Calculated properties

We ran DFT (r2SCAN) on MoW2FeS4 [P-1, triclinic] and found that its mean distance from W to its 9 nearest neighbours is 2.564 Å.